Relaxed structures from a DFT study of Ag on Zn's site in Zn4SeS3 (P-43m)

They can include metastable forms and reference structures, such as a clean host or a free molecule. Learned potentials proposed many of the starting structures, and made any amorphous part.

A periodic cell (1 Ag, 18 S, 6 Se and 23 Zn atoms, charge -1), relaxed in r2SCAN with forces of up to 0.11 eV/Å left:
48
Lattice="-5.4591 -5.4591 5.4591 -5.4591 5.4591 5.4591 -5.4591 0 -10.9182" pbc="T T T"
Zn -6.872 1.42 -6.862
S -8.091 -2.622 -5.578
Se -5.436 0.019 -5.482
S -8.204 2.724 -5.447
Zn -6.845 -1.38 -4.094
Zn -9.516 1.394 -4.061
Ag -9.444 -3.987 -3.987
S -2.736 -0.024 -2.752
S -10.901 2.725 -2.751
S -5.474 -2.725 -2.722
S -8.185 -0.007 -2.728
S -5.432 2.693 -2.731
S -11.031 -2.622 -2.641
Zn -6.867 -4.085 -1.398
Zn -9.552 -1.386 -1.39
Zn -4.055 -1.415 -1.405
Zn -12.309 1.417 -1.417
Zn -6.865 1.394 -1.402
Zn -9.505 4.033 -1.392
S -8.185 -2.721 -0.008
Se -10.927 0.021 0.026
Se -5.455 -0.009 -0.011
S -8.19 2.695 0.028
Zn -9.499 -4.071 1.38
Zn -12.305 -1.427 1.409
Zn -6.858 -1.404 1.395
Zn -9.533 1.397 1.429
Zn -4.049 1.4 1.378
Zn -6.849 4.042 1.392
S -5.474 -2.718 2.736
S -8.192 -0.014 2.735
S -2.721 0.02 2.694
S -5.454 2.705 2.711
S -13.547 -0.126 2.826
Zn -4.038 -1.372 4.033
Zn -6.867 -4.087 4.055
Zn -9.528 -1.412 4.064
Zn -6.858 1.399 4.058
Zn -4.083 4.059 4.071
Se -5.464 0 5.45
Se -5.505 5.422 5.405
S -8.186 -2.723 5.45
Se -10.902 -0.003 5.477
S -8.198 2.713 5.459
Zn -6.841 4.068 6.832
Zn -6.883 -1.371 6.878
Zn -9.53 1.414 6.881
S -8.218 0.021 8.198

A periodic cell (1 Ag, 18 S, 6 Se and 23 Zn atoms, charge +1), relaxed in r2SCAN with forces of up to 0.12 eV/Å left:
48
Lattice="-5.4591 -5.4591 5.4591 -5.4591 5.4591 5.4591 -5.4591 0 -10.9182" pbc="T T T"
Zn -6.856 -1.375 -9.485
Zn -6.94 1.382 -6.785
S -8.083 -2.698 -5.622
Se -10.916 -0.027 -5.455
Se -5.448 -0.012 -5.474
S -8.218 2.743 -5.417
Zn -6.85 -1.426 -4.07
Zn -9.513 1.369 -4.059
Ag -9.487 -3.906 -4.025
S -10.875 2.744 -2.765
S -8.192 -0.046 -2.742
S -2.716 -0.012 -2.73
S -5.447 2.697 -2.725
S -11.081 -2.696 -2.626
Zn -12.245 1.38 -1.479
Zn -6.829 -4.059 -1.381
Zn -14.94 -1.38 -1.392
Zn -9.519 -1.427 -1.398
Zn -4.056 -1.406 -1.4
Zn -6.87 1.38 -1.406
Zn -9.491 4.038 -1.386
S -8.19 -2.741 -0.006
Se -10.924 -0.013 0.001
Se -5.46 -0.003 -0.005
S -8.174 2.711 0.014
Zn -9.512 -4.069 1.398
Zn -12.295 -1.425 1.423
Zn -6.878 -1.385 1.388
Zn -9.507 1.387 1.401
Zn -4.076 1.407 1.392
Zn -6.843 4.05 1.396
S -5.475 -2.722 2.707
S -8.189 0.001 2.74
S -2.74 0.015 2.727
S -10.907 2.722 2.725
S -13.57 -0.065 2.797
S -5.448 2.745 2.759
Zn -6.896 -4.01 4.026
Zn -4.081 -1.394 4.018
Zn -9.532 -1.399 4.054
Zn -6.853 1.394 4.069
Se -5.495 -5.428 5.416
S -8.209 -2.729 5.453
Se -10.896 0.001 5.475
S -8.159 2.751 5.468
Zn -6.904 -1.392 6.842
Zn -9.517 1.42 6.859
S -8.191 0.014 8.181

A periodic cell (1 Ag, 18 S, 6 Se and 23 Zn atoms, charge +1, atomic moments summing to 1.5 μB), relaxed in r2SCAN:
48
Lattice="-5.4591 -5.4591 5.4591 -5.4591 5.4591 5.4591 -5.4591 0 -10.9182" pbc="T T T"
Zn -6.883 -1.403 -9.49
Zn -6.934 1.387 -6.793
S -8.054 -2.694 -5.586
Se -10.915 -0.026 -5.456
Se -5.448 0.001 -5.473
S -8.219 2.74 -5.425
Zn -6.832 -1.406 -4.058
Zn -9.511 1.372 -4.061
Ag -9.493 -3.897 -4.012
S -10.883 2.738 -2.769
S -8.189 -0.037 -2.736
S -2.712 -0.009 -2.723
S -5.457 2.705 -2.731
S -11.072 -2.676 -2.619
Zn -12.248 1.382 -1.475
Zn -6.838 -4.043 -1.391
Zn -14.946 -1.4 -1.411
Zn -9.519 -1.412 -1.387
Zn -4.058 -1.397 -1.397
Zn -6.866 1.379 -1.404
Zn -9.519 4.041 -1.396
S -8.187 -2.742 -0.002
Se -10.915 0.005 -0.003
Se -5.456 0.001 0.004
S -8.179 2.724 -0.005
Zn -9.506 -4.068 1.404
Zn -12.285 -1.422 1.387
Zn -6.867 -1.39 1.396
Zn -9.505 1.396 1.401
Zn -4.066 1.405 1.401
Zn -6.852 4.049 1.398
S -5.467 -2.726 2.719
S -8.19 -0.002 2.734
S -2.74 0.005 2.733
S -10.903 2.724 2.728
S -5.459 2.736 2.745
S -13.575 -0.062 2.771
Zn -6.878 -4.021 4.044
Zn -9.523 -1.407 4.049
Zn -4.07 -1.407 4.043
Zn -6.858 1.392 4.066
Se -5.487 5.439 5.435
S -8.205 -2.731 5.454
Se -10.914 -0.005 5.457
S -8.18 2.735 5.459
Zn -6.906 -1.384 6.84
Zn -9.524 1.417 6.857
S -8.203 0.018 8.179

A periodic cell (1 Ag, 18 S, 6 Se and 23 Zn atoms, charge +3), relaxed in r2SCAN:
48
Lattice="-5.4591 -5.4591 5.4591 -5.4591 5.4591 5.4591 -5.4591 0 -10.9182" pbc="T T T"
Zn -6.949 -1.397 -9.333
Zn -6.984 1.297 -6.802
S -8.041 -2.527 -5.746
Se -5.43 0.012 -5.489
S -8.217 2.734 -5.452
Se -10.924 -4.516 -4.51
Zn -6.8 -1.381 -4.072
Zn -9.543 1.346 -4.108
Zn -4.027 1.332 -4.011
S -11.198 -2.951 -2.96
S -8.171 0.001 -2.791
S -10.848 2.759 -2.814
S -2.681 -0.024 -2.652
S -5.411 2.653 -2.725
Zn -12.227 1.415 -1.542
Zn -6.805 -4.033 -1.366
Zn -4.079 -1.402 -1.387
Zn -6.861 1.402 -1.405
Zn -9.55 3.952 -1.31
Zn -9.255 -1.223 -1.233
S -8.201 -2.783 0.011
Se -10.954 -0.027 -0.045
Se -5.523 -0.049 -0.02
S -8.177 2.685 0.034
Ag -13.907 1.165 1.161
Zn -12.221 -1.539 1.401
Zn -6.903 -1.403 1.411
Zn -9.515 1.377 1.406
Zn -4.202 1.392 1.355
Zn -6.884 4.071 1.397
S -5.504 -2.769 2.709
S -8.213 -0.006 2.736
S -2.87 0.025 2.723
S -10.919 2.711 2.706
S -5.522 2.732 2.749
S -13.465 -0.265 2.924
Zn -3.834 3.798 3.782
Zn -6.992 -3.884 4.026
Zn -9.577 -1.366 4.014
Zn -4.228 -1.375 3.985
Zn -6.911 1.389 4.084
S -8.337 -2.717 5.45
Se -10.92 -0.004 5.479
Se -5.52 -0.02 5.461
S -8.133 2.811 5.483
Zn -7.032 -1.346 6.761
Zn -9.528 1.457 6.796
S -8.237 0.043 8.187

A periodic cell (1 Ag, 18 S, 6 Se and 23 Zn atoms, charge +3, atomic moments summing to 1.4 μB), relaxed in r2SCAN:
48
Lattice="-5.4591 -5.4591 5.4591 -5.4591 5.4591 5.4591 -5.4591 0 -10.9182" pbc="T T T"
Zn -7.046 1.22 -6.711
S -7.842 -2.461 -5.732
Se -10.849 -0.058 -5.478
Se -5.387 0.031 -5.423
S -8.247 2.702 -5.435
Ag -9.432 -4.039 -5.12
Zn -6.772 -1.37 -3.969
Zn -9.488 1.296 -4.047
S -9.665 -4.033 -2.788
S -10.848 2.686 -2.802
S -13.606 -0.08 -2.748
S -2.701 -0.052 -2.736
S -8.157 -0.033 -2.705
S -5.414 2.671 -2.689
S -11.027 -2.611 -2.444
Zn -12.259 1.338 -1.531
Zn -3.98 -1.406 -1.355
Zn -6.819 1.34 -1.381
Zn -9.373 -1.211 -1.176
Zn -6.523 -3.709 -1.052
Zn -9.826 3.661 -1.053
Se -5.438 -0.056 -0.006
S -8.148 2.647 0.031
S -8.161 -2.684 0.105
Se -10.961 0.07 0.095
Zn -11.98 -1.796 1.102
Zn -4.069 1.397 1.321
Zn -6.858 4.02 1.425
Zn -9.429 -4.088 1.475
Zn -6.774 -1.377 1.495
Zn -9.427 1.355 1.508
S -2.709 0.04 2.635
S -5.392 -2.785 2.733
S -10.849 2.734 2.737
S -5.454 2.655 2.681
S -8.133 -0.029 2.783
Zn -4.026 -1.352 3.94
Zn -6.868 -4.059 4
Zn -9.478 -1.399 4.045
Zn -4.056 3.969 3.95
Zn -6.813 1.381 4.086
Se -5.655 5.192 5.281
S -8.173 -2.765 5.417
Se -10.938 -0.077 5.441
S -8.183 2.644 5.478
Zn -6.904 -1.376 6.706
Zn -9.511 1.312 6.849
Zn -6.924 3.962 6.915

A periodic cell (1 Ag, 18 S, 6 Se and 23 Zn atoms, charge -3), relaxed in r2SCAN with forces of up to 0.17 eV/Å left:
48
Lattice="-5.4591 -5.4591 5.4591 -5.4591 5.4591 5.4591 -5.4591 0 -10.9182" pbc="T T T"
Zn -6.819 -1.332 -9.518
Zn -6.844 1.347 -6.773
S -8.045 -2.62 -5.737
S -8.196 2.768 -5.488
Se -10.877 -5.414 -5.423
Se -10.892 0.012 -5.431
Se -5.529 -0.083 -5.343
Zn -9.505 1.529 -4.06
Zn -4.083 1.312 -4.033
Ag -9.24 -3.804 -3.805
Zn -7.271 -1.805 -3.673
S -2.677 -0.004 -2.677
S -8.188 0.226 -2.728
S -10.918 2.769 -2.736
S -11.195 -2.631 -2.632
Zn -7.312 -3.661 -1.853
Zn -9.149 -1.805 -1.822
Zn -3.995 -1.4 -1.364
Zn -14.992 -1.339 -1.383
Zn -12.219 1.34 -1.405
Zn -6.858 1.515 -1.391
Zn -9.544 4.043 -1.287
Se -10.801 -0.083 -0.073
Se -5.47 0.003 -0.009
S -8.155 2.72 0.104
S -8.197 -2.762 0.195
Zn -12.219 -1.418 1.36
Zn -6.859 -1.397 1.44
Zn -9.506 1.317 1.388
Zn -4.064 1.434 1.37
Zn -6.795 4.125 1.387
S -5.452 -2.706 2.744
S -2.748 0.059 2.69
S -5.443 2.745 2.738
S -10.836 -2.736 2.757
S -8.14 0.003 2.787
S -10.711 2.707 2.752
S -13.52 -0.297 2.857
Zn -4.042 -1.355 4.013
Zn -6.808 -4.068 4.102
Zn -9.564 -1.323 4.11
Zn -6.832 1.422 4.096
S -8.204 -2.701 5.429
Se -10.987 0.103 5.405
S -8.153 2.737 5.516
Zn -9.574 1.385 6.838
Zn -6.936 -1.355 6.862
S -8.228 0.054 8.175

A periodic cell (1 Ag, 18 S, 6 Se and 23 Zn atoms, charge -2, atomic moments summing to 0.5 μB), relaxed in r2SCAN with forces of up to 0.19 eV/Å left:
48
Lattice="-5.4591 -5.4591 5.4591 -5.4591 5.4591 5.4591 -5.4591 0 -10.9182" pbc="T T T"
Zn -6.884 1.374 -6.841
S -8.066 -2.621 -5.659
S -8.209 2.721 -5.48
Se -10.849 -5.388 -5.393
Se -10.908 -0.001 -5.449
Se -5.458 -0.015 -5.429
Zn -12.265 4.108 -4.103
Zn -6.92 -1.47 -4.008
Zn -9.496 1.442 -4.043
Ag -9.158 -3.737 -3.71
S -8.187 0.045 -2.719
S -2.681 -0.001 -2.712
S -10.93 2.719 -2.749
S -11.114 -2.624 -2.627
Zn -7.034 -3.945 -1.573
Zn -9.481 -1.473 -1.463
Zn -4.011 -1.393 -1.391
Zn -12.296 1.365 -1.434
Zn -6.88 1.453 -1.417
Zn -9.531 3.981 -1.356
Se -10.891 -0.02 0.002
Se -5.465 0.005 -0.009
S -8.194 -2.715 0.071
S -8.175 2.698 0.07
Zn -9.486 -4.09 1.416
Zn -12.283 -1.482 1.388
Zn -6.866 -1.389 1.425
Zn -9.513 1.377 1.434
Zn -4.065 1.421 1.38
Zn -6.829 4.084 1.383
S -10.854 -2.761 2.742
S -5.466 -2.711 2.734
S -2.738 0.022 2.676
S -10.842 2.75 2.742
S -5.453 2.742 2.731
S -13.548 -0.262 2.833
S -8.171 0.005 2.773
Zn -4.045 -1.367 4.018
Zn -6.802 -4.095 4.104
Zn -9.541 -1.373 4.085
Zn -6.841 1.416 4.081
Zn -4.109 4.107 4.106
S -8.197 -2.721 5.437
Se -10.968 0.07 5.41
S -8.174 2.732 5.485
Zn -9.559 1.406 6.849
Zn -6.913 -1.374 6.863
S -8.245 0.019 8.175

A periodic cell (1 Ag, 18 S, 6 Se and 23 Zn atoms, atomic moments summing to 0.7 μB), relaxed in r2SCAN:
48
Lattice="-5.4591 -5.4591 5.4591 -5.4591 5.4591 5.4591 -5.4591 0 -10.9182" pbc="T T T"
Zn -6.855 -1.402 -9.501
Zn -6.902 1.388 -6.833
S -8.115 -2.665 -5.618
Se -5.446 -0.005 -5.475
S -8.201 2.728 -5.442
Zn -6.859 -1.42 -4.096
Zn -9.511 1.381 -4.068
Ag -9.463 -3.971 -4.004
S -10.886 2.727 -2.757
S -11.072 -2.664 -2.664
S -8.192 -0.037 -2.746
S -2.713 -0.018 -2.731
S -5.435 2.684 -2.731
Zn -6.864 -4.091 -1.407
Zn -14.939 -1.4 -1.411
Zn -9.542 -1.418 -1.41
Zn -4.063 -1.413 -1.41
Zn -12.283 1.396 -1.45
Zn -6.868 1.373 -1.413
Zn -9.498 4.021 -1.375
S -8.193 -2.742 -0.021
Se -10.924 -0.004 -0.002
Se -5.46 -0.011 -0.009
S -8.172 2.691 0.021
Zn -9.503 -4.079 1.386
Zn -12.286 -1.437 1.409
Zn -6.881 -1.4 1.377
Zn -9.525 1.387 1.403
Zn -4.072 1.409 1.379
Zn -6.847 4.047 1.389
S -5.473 -2.717 2.705
S -8.195 -0.008 2.729
S -2.734 0.021 2.692
S -10.928 2.717 2.726
S -5.456 2.732 2.741
S -13.573 -0.13 2.796
Zn -6.87 -4.03 4.035
Zn -9.53 -1.41 4.048
Zn -4.063 -1.372 4.009
Zn -6.862 1.391 4.059
S -8.201 -2.732 5.443
Se -5.46 -0.009 5.449
Se -5.484 5.448 5.416
Se -10.904 -0.007 5.461
S -8.178 2.736 5.456
Zn -6.902 -1.376 6.839
Zn -9.53 1.412 6.853
S -8.203 0.022 8.173

A periodic cell (1 Ag, 18 S, 6 Se and 23 Zn atoms, charge +2, atomic moments summing to 0.7 μB), relaxed in r2SCAN:
48
Lattice="-5.4591 -5.4591 5.4591 -5.4591 5.4591 5.4591 -5.4591 0 -10.9182" pbc="T T T"
Zn -6.936 -1.352 -9.361
Zn -6.972 1.267 -6.858
S -8.023 -2.526 -5.729
Se -5.406 0.034 -5.495
S -8.178 2.712 -5.47
Se -11.083 -4.72 -4.727
Ag -8.583 -4.26 -4.264
Zn -6.786 -1.371 -4.097
Zn -9.539 1.366 -4.105
S -11.211 -3.12 -3.127
S -8.15 0.017 -2.797
S -10.852 2.769 -2.809
S -2.693 -0.012 -2.65
S -5.411 2.674 -2.738
Zn -12.218 1.427 -1.513
Zn -6.808 -4.05 -1.381
Zn -4.082 -1.4 -1.381
Zn -6.843 1.417 -1.406
Zn -9.526 3.972 -1.324
Zn -9.178 -1.147 -1.168
S -8.166 -2.768 0.016
Se -10.93 -0.024 -0.044
Se -5.524 -0.039 -0.008
S -8.164 2.694 0.041
Zn -9.474 -4.1 1.438
Zn -12.227 -1.505 1.394
Zn -6.873 -1.412 1.444
Zn -9.517 1.392 1.406
Zn -4.201 1.41 1.37
Zn -6.874 4.096 1.401
S -8.203 0.01 2.734
S -2.92 0.006 2.734
S -10.918 2.726 2.713
S -5.509 -2.783 2.751
S -5.527 2.75 2.777
S -13.452 -0.257 2.919
Zn -3.82 3.804 3.806
Zn -4.216 -1.391 4.033
Zn -9.609 -1.325 4
Zn -6.981 -3.933 4.104
Zn -6.91 1.396 4.111
S -8.393 -2.69 5.422
Se -10.91 0.028 5.498
Se -5.529 -0.024 5.494
S -8.149 2.81 5.502
Zn -7.037 -1.409 6.76
Zn -9.517 1.45 6.844
S -8.201 0.024 8.199

A periodic cell (1 Ag, 36 S, 12 Se and 47 Zn atoms, charge -1), relaxed in r2SCAN:
96
Lattice="5.4591 10.9182 5.4591 5.4591 5.4591 -10.9182 -5.4591 10.9182 -5.4591" pbc="T T T"
Zn 1.417 14.957 -12.308
Zn 4.052 17.749 -12.323
S 2.727 8.204 -10.925
Se 0.004 10.934 -10.919
S 2.741 13.625 -10.902
Se -0.003 16.381 -10.935
S 2.725 19.113 -10.931
Zn 4.046 9.542 -9.498
Zn 1.41 12.326 -9.511
Zn -1.394 14.99 -9.531
Zn 4.057 14.978 -9.527
Zn 1.395 17.778 -9.54
Zn 4.046 20.437 -9.535
S 2.73 5.46 -8.188
S -2.728 10.921 -8.188
S 2.705 10.943 -8.174
S 5.454 13.649 -8.19
S 0.016 13.661 -8.22
S 2.73 16.388 -8.197
S 5.46 19.119 -8.199
S 2.725 21.842 -8.188
S 5.448 24.573 -8.193
S 5.346 8.286 -8.101
Zn 4.042 6.888 -6.853
Zn 1.388 9.531 -6.854
Zn 6.82 9.525 -6.859
Zn -1.391 12.348 -6.874
Zn 4.051 12.326 -6.852
Zn 1.394 14.981 -6.875
Zn 6.855 14.981 -6.866
Zn 4.062 17.784 -6.87
Zn 1.394 20.44 -6.863
Zn 6.857 20.445 -6.863
Zn 4.059 23.248 -6.866
S -2.642 13.746 -5.572
S 2.723 2.734 -5.46
Se -0.001 5.475 -5.456
Se -0.017 10.922 -5.462
S 8.169 13.637 -5.469
S 2.717 13.657 -5.456
Se 0.028 16.404 -5.474
Se 5.458 16.386 -5.46
S 2.741 19.119 -5.464
S 2.697 8.201 -5.444
Se 5.443 10.944 -5.43
Zn 4.042 9.522 -4.065
Zn 1.375 12.319 -4.062
Zn -1.4 14.984 -4.098
Zn 4.055 14.981 -4.065
Zn 9.52 14.993 -4.103
Zn 1.41 17.789 -4.064
Zn 6.877 17.785 -4.059
Zn 4.061 20.456 -4.059
Zn 1.407 6.866 -4.05
Zn -1.389 9.498 -4.043
Zn 6.853 12.33 -4.049
Ag -3.989 12.383 -3.991
S 2.745 5.484 -2.754
S -0.005 2.745 -2.732
S -2.73 5.472 -2.732
S 0.017 8.167 -2.719
S 5.461 8.198 -2.74
S 2.721 10.929 -2.728
S -0.014 13.653 -2.733
S 5.453 13.66 -2.719
S 2.729 16.383 -2.733
S -0.009 19.096 -2.749
S 5.459 19.112 -2.737
S -2.639 10.802 -2.639
Zn 1.421 4.082 -1.413
Zn -1.384 6.851 -1.385
Zn 4.065 6.867 -1.407
Zn 1.391 9.519 -1.401
Zn 4.048 12.325 -1.396
Zn 1.383 14.977 -1.414
Zn 6.859 14.996 -1.399
Zn -1.42 17.774 -1.42
Zn 4.052 17.788 -1.401
Zn 1.358 20.452 -1.4
Se 0.008 5.456 0.008
S 2.728 8.191 -0.003
Se 0.016 10.918 0.017
Se 5.458 10.927 -0.001
S 2.718 13.66 0
Se -0.006 16.387 -0.006
S 2.725 19.113 -0.011
Zn 1.405 6.853 1.406
Zn 4.053 9.523 1.397
Zn 1.407 12.315 1.407
Zn 6.86 12.326 1.417
Zn 4.057 14.984 1.397
Zn 1.397 17.794 1.398
S 2.723 5.445 2.724
S 2.724 10.919 2.724
Zn 4.072 12.301 4.071
Se 5.419 10.887 5.418

A periodic cell (1 Ag, 36 S, 12 Se and 47 Zn atoms, atomic moments summing to 0.7 μB), relaxed in r2SCAN:
96
Lattice="5.4591 10.9182 5.4591 5.4591 5.4591 -10.9182 -5.4591 10.9182 -5.4591" pbc="T T T"
S 0.007 13.659 -13.641
Zn 1.436 14.959 -12.287
Se 0.003 10.93 -10.921
S 2.755 13.626 -10.891
Se 0.006 16.379 -10.926
S 2.728 19.102 -10.937
Zn 4.018 9.543 -9.513
Zn 1.413 12.321 -9.514
Zn -1.393 14.985 -9.532
Zn 4.075 14.979 -9.511
Zn 1.403 17.775 -9.524
Zn 4.046 20.434 -9.536
S 2.718 5.464 -8.178
S -2.711 10.925 -8.203
S 2.712 10.941 -8.169
S 0.032 13.672 -8.219
S 5.475 13.651 -8.177
S 2.737 16.386 -8.191
S 0.009 19.116 -8.196
S 5.453 19.114 -8.201
S 2.734 21.842 -8.19
S 5.317 8.248 -8.112
Zn 1.389 9.525 -6.856
Zn 6.836 9.5 -6.87
Zn -1.347 12.324 -6.902
Zn 4.061 12.327 -6.851
Zn 1.408 14.993 -6.861
Zn 6.865 14.995 -6.854
Zn 4.062 17.785 -6.864
Zn 1.401 20.448 -6.863
Zn 6.845 20.445 -6.877
Zn 4.064 23.245 -6.862
Zn 4.015 6.861 -6.813
S -2.651 13.708 -5.601
S 2.727 2.733 -5.463
Se 0.002 5.469 -5.461
S -2.717 8.199 -5.458
Se -0.005 10.918 -5.456
Se 5.468 10.932 -5.453
S 2.724 13.653 -5.456
S 8.205 13.662 -5.459
Se 0.007 16.392 -5.452
Se 5.457 16.387 -5.458
S 2.728 19.111 -5.465
S 8.173 19.125 -5.47
S 2.702 8.21 -5.432
Zn 4.058 9.531 -4.056
Zn 1.396 12.314 -4.058
Zn 6.871 12.328 -4.051
Zn -1.407 14.959 -4.081
Zn 4.056 14.982 -4.065
Zn 1.41 17.787 -4.051
Zn 6.861 17.787 -4.06
Zn 4.065 20.438 -4.074
Zn 1.406 6.862 -4.049
Zn -1.366 9.499 -4.026
Ag -4.018 12.408 -4.019
Zn 9.524 14.995 -4.033
S 2.752 5.482 -2.75
S -2.73 5.471 -2.732
S 0.031 8.167 -2.705
S -2.657 10.819 -2.66
S 2.731 10.926 -2.725
S -0.013 13.642 -2.732
S 5.457 13.651 -2.734
S -2.732 16.359 -2.734
S 2.73 16.38 -2.732
S 0.005 19.122 -2.717
S 5.457 19.11 -2.735
Zn 1.41 4.086 -1.442
Zn -1.382 6.85 -1.386
Zn 4.071 6.87 -1.403
Zn 1.412 9.521 -1.387
Zn -1.394 12.282 -1.397
Zn 4.059 12.326 -1.4
Zn 1.388 14.973 -1.414
Zn 6.849 14.978 -1.399
Zn -1.406 17.766 -1.41
Zn 4.058 17.782 -1.403
Zn 1.434 20.454 -1.399
Se 0.01 5.444 0.008
S 2.744 8.19 0.014
Se 0.024 10.916 0.021
Se 5.465 10.931 -0.002
S 2.721 13.651 -0.007
Se -0.002 16.378 -0.006
Zn 1.405 6.854 1.405
Zn 4.069 9.534 1.402
Zn 1.408 12.321 1.408
Zn 6.862 12.33 1.402
Zn 4.044 14.988 1.382
Zn 1.4 17.786 1.396
S 2.742 10.932 2.738
S 5.453 13.669 2.71
Zn 4.058 12.357 4.052
Se 5.425 10.914 5.421

The host's own cell (Zn4SeS3), relaxed in HSE06 with the lattice held:
{"group": "P-43m", "cell": {"a": 5.459}, "sites": [["S", "3c", 0, 0.5, 0.5], ["Se", "1a", 0, 0, 0], ["Zn", "4e", 0.2563, 0.2563, 0.2563]]}

A periodic cell (1 Ag, 18 S, 6 Se and 23 Zn atoms, charge +1, net moment 2 μB), relaxed in HSE06:
48
Lattice="-5.4591 -5.4591 5.4591 -5.4591 5.4591 5.4591 -5.4591 0 -10.9182" pbc="T T T"
Zn -6.876 -1.406 -9.476
Zn -6.927 1.373 -6.794
S -8.064 -2.71 -5.574
Se -10.917 -0.032 -5.455
Se -5.446 -0.001 -5.462
S -8.215 2.729 -5.423
Zn -9.52 1.364 -4.062
Ag -9.498 -3.885 -4.022
Zn -6.834 -1.404 -4.05
S -10.884 2.731 -2.758
S -8.191 -0.032 -2.737
S -2.709 -0.014 -2.718
S -5.456 2.71 -2.737
S -11.056 -2.702 -2.627
Zn -12.248 1.367 -1.468
Zn -6.838 -4.019 -1.39
Zn -14.933 -1.402 -1.406
Zn -9.517 -1.415 -1.393
Zn -4.055 -1.393 -1.386
Zn -6.862 1.379 -1.412
Zn -9.528 4.047 -1.394
S -8.194 -2.736 0.001
Se -10.905 -0.002 -0.001
Se -5.466 -0.001 0
Se -0.021 -0.004 -0.017
S -8.183 2.723 -0.014
Zn -9.501 -4.069 1.411
Zn -12.281 -1.425 1.377
Zn -6.866 -1.392 1.395
Zn -9.506 1.398 1.403
Zn -4.078 1.402 1.399
Zn -6.857 4.045 1.397
S -5.465 -2.73 2.719
S -8.186 0 2.729
S -2.742 0.005 2.73
S -10.897 2.736 2.73
S -13.585 -0.04 2.755
S -5.455 2.745 2.753
Zn -6.889 -4.007 4.041
Zn -9.522 -1.404 4.042
Zn -4.074 -1.407 4.042
Zn -6.85 1.384 4.067
Se -10.928 -0.011 5.446
S -8.211 -2.726 5.462
S -8.163 2.74 5.46
Zn -6.898 -1.39 6.846
Zn -9.532 1.421 6.838
S -8.211 0.023 8.171

A periodic cell (1 Ag, 18 S, 6 Se and 23 Zn atoms, charge -1), relaxed in HSE06 with forces of up to 0.15 eV/Å left:
48
Lattice="-5.4591 -5.4591 5.4591 -5.4591 5.4591 5.4591 -5.4591 0 -10.9182" pbc="T T T"
Zn -6.873 1.422 -6.862
S -8.109 -2.631 -5.564
Se -5.442 0.016 -5.484
S -8.206 2.73 -5.448
Zn -6.851 -1.387 -4.095
Zn -9.52 1.395 -4.066
Ag -9.449 -3.992 -3.991
S -2.735 -0.007 -2.751
S -10.901 2.729 -2.751
S -5.472 -2.725 -2.723
S -11.021 -2.631 -2.651
S -8.192 -0.009 -2.737
S -5.43 2.695 -2.729
Zn -6.864 -4.09 -1.402
Zn -9.552 -1.386 -1.395
Zn -4.057 -1.405 -1.408
Zn -12.308 1.424 -1.407
Zn -6.864 1.386 -1.408
Zn -9.504 4.032 -1.389
S -8.181 -2.722 -0.016
Se -10.933 0.016 0.023
Se -5.455 -0.006 -0.005
S -8.183 2.687 0.028
Zn -9.502 -4.066 1.372
Zn -12.308 -1.424 1.412
Zn -6.866 -1.396 1.394
Zn -9.538 1.392 1.424
Zn -4.042 1.404 1.373
Zn -6.853 4.045 1.398
S -5.476 -2.714 2.728
S -8.191 -0.002 2.74
S -2.72 0.019 2.693
S -5.456 2.7 2.711
S -13.562 -0.116 2.817
Zn -4.039 -1.377 4.034
Zn -6.845 -4.092 4.064
Zn -9.527 -1.404 4.063
Zn -6.852 1.396 4.071
Zn -4.085 4.063 4.068
S -8.179 -2.725 5.438
Se -5.48 5.432 5.432
Se -10.904 -0.002 5.482
Se -5.459 -0.015 5.458
S -8.214 2.709 5.458
Zn -6.844 4.064 6.827
Zn -6.883 -1.378 6.876
Zn -9.53 1.405 6.887
S -8.205 0.022 8.206

A periodic cell (1 Ag, 18 S, 6 Se and 23 Zn atoms, net moment 1 μB), relaxed in HSE06:
48
Lattice="-5.4591 -5.4591 5.4591 -5.4591 5.4591 5.4591 -5.4591 0 -10.9182" pbc="T T T"
Zn -6.857 -1.402 -9.475
Zn -6.886 1.394 -6.829
S -8.124 -2.674 -5.597
Se -5.441 -0.006 -5.474
S -8.197 2.725 -5.432
Zn -6.856 -1.413 -4.092
Zn -9.516 1.379 -4.062
Ag -9.464 -3.983 -4.005
S -11.052 -2.676 -2.679
S -5.466 -2.734 -2.729
S -8.191 -0.031 -2.742
S -2.709 -0.01 -2.723
S -10.882 2.731 -2.746
S -5.428 2.686 -2.727
Zn -6.86 -4.088 -1.408
Zn -14.923 -1.398 -1.399
Zn -9.54 -1.417 -1.41
Zn -4.066 -1.403 -1.403
Zn -12.277 1.4 -1.431
Zn -6.865 1.378 -1.411
Zn -9.489 4.025 -1.373
S -8.189 -2.742 -0.019
Se -10.921 -0.009 0.002
Se -5.458 -0.001 0
Se -0.022 -0.003 -0.027
S -8.171 2.69 0.031
Zn -9.5 -4.079 1.386
Zn -12.28 -1.436 1.414
Zn -6.879 -1.394 1.381
Zn -9.53 1.384 1.41
Zn -4.065 1.414 1.387
Zn -6.845 4.052 1.396
S -5.474 -2.712 2.71
S -8.186 0.002 2.736
S -2.732 0.026 2.711
S -13.577 -0.119 2.786
S -5.447 2.741 2.751
Zn -6.874 -4.016 4.04
Zn -9.532 -1.397 4.049
Zn -4.061 -1.378 4.023
Zn -6.851 1.394 4.068
S -8.201 -2.717 5.448
Se -10.904 0.001 5.471
Se -5.456 -0.012 5.454
S -8.172 2.747 5.461
Zn -6.893 -1.373 6.847
Zn -9.525 1.42 6.858
S -8.197 0.03 8.184
